DFT results

Task: estimate the LDA result for a (100) film of NiSiSe (about 8 Å thick, with Te for the outermost Se) (remark: doubtful).
Answer: workfunction 4.76 eV

Q: What does SCAN0 give for a neutral Lu vacancy in LuScZrO5 in Cmc21 (32-atom cell)?
A: The computed energy gap between occupied and unoccupied states is 3.169 eV, the total magnetization of the cell is 3 μ_B and the largest on-site spin moment is 0.737 μ_B.